Simulation summary

| formula | symmetry | system | theory | intraband plasma energy ħω_p [eV] |
|---|---|---|---|---|
| Au2Ti5C3 | #166 | - | r2SCAN, from the optical spectrum | 3.09 |
| SnPd5Se2 | #139 | - | r2SCAN+rVV10, from the optical spectrum | 3.07 |
| TlSm2H2 | #139 | - | r2SCAN, from the optical spectrum | 3.51 |
| BiPd4Mg3 | #166 | wavelength: 633, thickness: 10 | PBEsol, from the optical spectrum | 4.90 |
| CoW4Hf9 | #194 | - | r2SCAN, from the optical spectrum | 1.93 |
| Ta3In2S6 | #155 | - | r2SCAN, from the optical spectrum | 2.15 |
| Ga3Te4 | #215 | - | r2SCAN+rVV10, from the optical spectrum | 3.54 |
| Au2Pt2Mg7 | #44 | - | r2SCAN, from the optical spectrum | 5.33 |
| InSc2S | #194 | - | r2SCAN+rVV10, from the optical spectrum | 3.44 |
| Nb2Te | #12 | - | r2SCAN, from the optical spectrum | 2.25 |
| Ga6YLu | #194 | - | r2SCAN, from the optical spectrum | 5.13 |
| Sn7Ni2Ca3 | #65 | wavelength: 2000, thickness: 10 | r2SCAN+rVV10, from the optical spectrum | 4.46 |
| Sn5Cu3Ba2 | #72 | - | r2SCAN, from the optical spectrum | 3.93 |
| V3O7 | I4/mmm | - | r2SCAN, from the optical spectrum | 1.72 |
| Ga7Fe5Y | #44 | - | r2SCAN, from the optical spectrum | 3.49 |
| Os2TaTi | #225 | wavelength: 633, thickness: 10 | r2SCAN, from the optical spectrum | 4.84 |